compound & system & method & average DOS within approximately ±0.2 eV of the Fermi level [states/eV per atom] \\
\hline
Al(001) slab & 10.0 Å thick film & PBEsol & 0.474 \\